First-principles data

| crystal | symmetry | functional | result |
|---|---|---|---|
| K1 Ni1 Np1 Se3 | No. 11 | r2SCAN+rVV10 | band centre from the Fermi level (filled shells, Np 5f) -0.76 eV; electrons per atom (filled shells, Se 4p) 4.6; band centre from the Fermi level (filled shells, Se 4p) -2.87 eV |
| Ba2SnTeS5 | Cmc21 | r2SCAN+rVV10 | band centre from the Fermi level (filled shells, Te 5s) -11.91 eV; electrons per atom (filled shells, Te 5p) 3.5; electrons per atom (filled shells, S 3p) 4.9; band centre from the Fermi level (filled shells, S 3p) -2.96 eV |
| Cl5 Hg2 Pa1 | No. 139 | r2SCAN+rVV10 | band centre from the Fermi level (filled shells, Cl 3p) -3.95 eV |
| In3 Sb2 | No. 164 | r2SCAN+rVV10 | band centre from the Fermi level (filled shells, Sb 5p) -3.18 eV |
| ytterbium monoarsenide | No. 225 | r²SCAN | band centre from the Fermi level (filled shells, As 4p) -1.59 eV |
| Y6SbAs3Se2 | C2/m | r2SCAN+rVV10 | band centre from the Fermi level (filled shells, As 4s) -11.35 eV; electrons per atom (filled shells, As 4p) 4.0; band centre from the Fermi level (filled shells, As 4p) -3.25 eV; electrons per atom (filled shells, Se 4p) 4.7; band centre from the Fermi level (filled shells, Se 4p) -4.73 eV |
| Ge1 P3 S4 Y8 | No. 166 | r²SCAN | band centre from the Fermi level (filled shells, P 3p) -3.29 eV; electrons per atom (filled shells, S 3p) 4.7; band centre from the Fermi level (filled shells, S 3p) -5.09 eV |
| Mn1 Se3 Sn1 V1 | No. 63 | r²SCAN | band centre from the Fermi level (filled shells, V 3d) -1.40 eV; electrons per atom (filled shells, Se 4p) 4.7; band centre from the Fermi level (filled shells, Se 4p) -3.20 eV |
| Cu2 Te2 Tl1 | No. 139 | r²SCAN | band centre from the Fermi level (filled shells, Te 5s) -11.53 eV; electrons per atom (filled shells, Te 5p) 4.6; band centre from the Fermi level (filled shells, Te 5p) -3.04 eV |
| Tl3NpSn2Te6 | C2/m | r2SCAN+rVV10 | band centre from the Fermi level (filled shells, Te 5p) -2.09 eV |
| Bi1 S2 Sc1 | No. 166 | r²SCAN | band centre from the Fermi level (filled shells, S 3p) -3.29 eV |
| Ba3La3MgSe8 | R-3m | r2SCAN+rVV10 | band centre from the Fermi level (filled shells, Se 4p) -3.49 eV |
| Bi5 In4 Sr5 | No. 104 | r2SCAN+rVV10 | band centre from the Fermi level (filled shells, Bi 6p) -1.67 eV |
| P1 Si3 Te3 Y8 | No. 166 | r2SCAN+rVV10 | band centre from the Fermi level (filled shells, Te 5s) -12.14 eV; electrons per atom (filled shells, Te 5p) 4.5; band centre from the Fermi level (filled shells, Te 5p) -3.79 eV |
| As1 Pt1 S4 | No. 12 | r2SCAN+rVV10 | band centre from the Fermi level (filled shells, S 3p) -3.92 eV |
| YScMo2C3 | Cm | r²SCAN | band centre from the Fermi level (filled shells, C 2p) -3.71 eV |
| Mn1 Na3 Se8 Sn3 | No. 166 | r2SCAN+rVV10 | band centre from the Fermi level (filled shells, Se 4p) -3.03 eV |
| Ag1 Te2 Y1 | No. 38 | r2SCAN+rVV10 | band centre from the Fermi level (filled shells, Te 5p) -2.79 eV |
| C1 Nb1 Se2 V1 | No. 156 | r2SCAN+rVV10 | band centre from the Fermi level (filled shells, Se 4p) -3.33 eV |
| C1 Hf1 Sn1 Zr1 | No. 164 | r²SCAN | band centre from the Fermi level (filled shells, Sn 5p) -3.20 eV; electrons per atom (filled shells, C 2p) 3.3; band centre from the Fermi level (filled shells, C 2p) -3.70 eV |
| C3 Hf4 In1 | No. 194 | r²SCAN | band centre from the Fermi level (filled shells, C 2p) -3.42 eV |
| copper germanium telluride | No. 1 | r2SCAN+rVV10 | band centre from the Fermi level (filled shells, Te 5s) -12.00 eV; electrons per atom (filled shells, Te 5p) 4.4; band centre from the Fermi level (filled shells, Te 5p) -3.62 eV |
| K3 Li1 Te6 U2 | No. 12 | r2SCAN+rVV10 | band centre from the Fermi level (filled shells, Te 5s) -10.51 eV; electrons per atom (filled shells, Te 5p) 4.7; band centre from the Fermi level (filled shells, Te 5p) -2.09 eV |
| Rh1 S4 Sn1 | No. 12 | r2SCAN+rVV10 | band centre from the Fermi level (filled shells, S 3p) -2.69 eV |